r2SCAN meta-GGA gives ScMgTl (P6_3/mmc) an average volume per atom of 22.3 Å³/atom. Boltzmann equation in r²SCAN gives CsNaHfTe3 (C2/c) a fractional contribution of intermode tunnelling to κ_ph at T = 300 K from the phonon Boltzmann equation in r2SCAN of 22.00 %, a r2SCAN Boltzmann-transport lattice thermal conductivity anisotropy (highest/lowest direction) at 300 K of 2.34, a worst-direction phonon thermal conductivity k_ph at 300 K (Boltzmann transport, r2SCAN) of 0.28 W/m·K, a mean fractional phonon linewidth at T = 300 K from r²SCAN Boltzmann transport calculations of 5.00 %, an average lattice thermal conductivity at 300 K from the Boltzmann transport equation with r2SCAN of 0.42 W/m·K and an average lattice thermal conductivity at 300 K for a grain size of 20 nm (r2SCAN) of 0.33 W/m·K. r²SCAN+rVV10 predicts that a Tl2Ag2GeTe4(0 1 0) slab (Fmm2) has a surface formation energy of 0.29 J/m2. r²SCANh gives AgZn2BO4 (Pc) an average volume per atom of 10.5 Å³/atom. r2SCAN meta-GGA gives UWO5 (P222_1) a compression modulus of 143 GPa. DFT (PBEsol) predicts that Zn3SeS2 (Cc) (temperature: 300) has a κ_L in the highest-conductivity direction (BTE, PBEsol, 300 K) of 18.82 W/m·K, a PBEsol-BTE mean phonon thermal conductivity at 300 K neglecting phonon-isotope scattering of 18.32 W/m·K, a proportion of heat-carrying phonon scattering caused by 4-phonon interactions at 300 K (Peierls-Boltzmann equation, DFT-PBEsol) of 16.6 %, a phonon mean free path at 50% cumulative lattice thermal conductivity at 300 K (BTE, PBEsol) of 237.1 nm, a κ_lat (a axis, 300 K, PBEsol BTE) of 18.32 W/m·K and a κ_L along b at 300 K (BTE, PBEsol) of 15.93 W/m·K. Boltzmann equation in PET-OMat, on a structure that the potential relaxed and DFT didn't predicts that CrVO4-type VPO4 (Cmcm) (temperature: 600) (remark: without scattering by spins) has a MLIP-BTE κ_l ∥ b at 600 K of 7.08 W/m·K and a c-axis κ_lat at 600 K from Boltzmann transport with a machine-learned force field of 6.97 W/m·K. Ziman's formula (on r²SCAN's electron-phonon coupling, with PBEsol's spin-orbit correction) gives BaPdSn3 (I4mm) (spin-orbit: if heavy) a phonon-limited TCR at 300 K (r2SCAN, including any SOC correction) of 0.345 % per K.